Calculated properties

Calculations on Y2ZnGa3 (space group Imm2) with DFT-r2SCAN yield a wavelength at the reflectance minimum of 520 nm and a reflectance at the dip of 45 %.